With r2SCAN+U, we obtain for monoclinic Li₂O₈P₂V (space group P2₁/c) an average atomic basin volume of lithium from Bader analysis of 3.5 Å³, an average atomic basin volume of vanadium from Bader analysis of 7.3 Å³, an average atomic basin volume of phosphorus from Bader analysis of 2.8 Å³ and an average atomic basin volume of oxygen from Bader analysis of 15.2 Å³. With r2SCAN meta-GGA, we obtain for monoclinic AuK₃O₃ (space group P2₁/c) an average atomic basin volume of potassium from Bader analysis of 19.6 Å³, an average atomic basin volume of gold from Bader analysis of 21.3 Å³ and an average atomic basin volume of oxygen from Bader analysis of 16.1 Å³.